DFT results

1. AgMgLa2 [P4/mmm]: DFT-r2SCAN reflectance (450 nm) 47 %, reflectance (550 nm) 52 %, reflectance (633 nm) 61 %, reflectance (650 nm) 62 %
2. Tb3SbO7 [Cmcm]: DFT-HSE06 (remark: 4f levels left out) calculated band gap 4.68 eV
3. Ba4SnP [C2/c]: DFT-r2SCAN electrons per atom (filled shells, P 3p) 5.0, band centre from the Fermi level (filled shells, P 3p) -1.89 eV
4. MgHf6In [P4/mmm]: DFT-r2SCAN resistivity times mean free path along worst axis 20.0 ×10⁻¹⁶ Ω m²